First-principles data

gas-phase reaction WF6 + H2 → WHF5 + HF
functional: ωB97M-V//PBE0-D3(BJ)
remark: not checked against measurements
enthalpy of activation, ΔH‡, at T = 298 K for a single step, with separated reactants as the zero of enthalpy: 186.6 kJ mol⁻¹
activation Gibbs energy ΔG‡ at 298 K and 1 bar for a single step, with separated reactants as the zero of energy: 216 kJ mol⁻¹
activation Gibbs energy ΔG‡ at 500 K and 1 bar for a single step, with separated reactants as the zero of energy: 237 kJ mol⁻¹
activation Gibbs energy ΔG‡ at 700 K and 1 bar for a single step, with separated reactants as the zero of energy: 260 kJ mol⁻¹

gas-phase reaction Si(OH)(OtBu)3 + HF → SiF(OH)(OtBu)2 + tBuOH
functional: ωB97M(2)//PBE0-D3(BJ)
remark: not checked against measurements; the barrier from the reactants' complex may be much higher
enthalpy of activation, ΔH‡, at T = 298 K for a single step, with separated reactants as the zero of enthalpy: 54.4 kJ mol⁻¹

gas-phase reaction TaCl4(NHEt) → TaHCl4 + HN=CHMe
functional: ωB97M-V//PBE0-D3(BJ)
remark: not checked against measurements; the saddle lies below the separated products
Δ‡H at 298 K (one step): 152.5 kJ mol⁻¹
Gibbs free energy of activation at 298 K and 1 bar (one step): 155 kJ mol⁻¹
Gibbs free energy of activation at 500 K and 1 bar (one step): 156 kJ mol⁻¹
Gibbs free energy of activation at 700 K and 1 bar (one step): 157 kJ mol⁻¹

gas-phase reaction BiH2Br → BiH + HBr
functional: CCSD(T)//ωB97M-V
remark: not checked against measurements; the products need a change of spin
Δ‡H at 298 K (one step): 134.3 kJ mol⁻¹